Computed values

formula & system & theory & remark & result \\
\hline
interstitial hydrogen in amorphous InGaZnO$_{4}$ & 168-atom model no. 2 & HSE06 + transition-state theory with r2SCAN prefactors & a learned potential made the glass; the activation energy is too high, to judge by measurements & log10 D (cm²/s) at 100 °C, q = +1 -16.4; log10 D (cm²/s) at 200 °C, q = +1 -13.3; log10 D (cm²/s) at 300 °C, q = +1 -11.3; log10 D (cm²/s) at 400 °C, q = +1 -9.9 \\
H_i defect in amorphous In-Ga-Zn oxide, cation ratio In:Ga:Zn = 1:3:6 & 154-atom model no. 4 & DD-PBE0 + transition-state theory with r2SCAN prefactors & a learned potential made the glass; the activation energy is too high, to judge by measurements & log D (base 10, D in cm²/s) at 100 °C with E$_{F}$ pinned at the CBM and trapping in the -1 charge state -30.9; log D (base 10, D in cm²/s) at 200 °C with E$_{F}$ pinned at the CBM and trapping in the -1 charge state -24.4; log D (base 10, D in cm²/s) at 300 °C with E$_{F}$ pinned at the CBM and trapping in the -1 charge state -20.2; log D (base 10, D in cm²/s) at 400 °C with E$_{F}$ pinned at the CBM and trapping in the -1 charge state -17.2 \\